First-principles data

Ag2CdGeTe4 [I-4, no. 82] by QSGW => minimum direct band gap (QSGW) 1.19 eV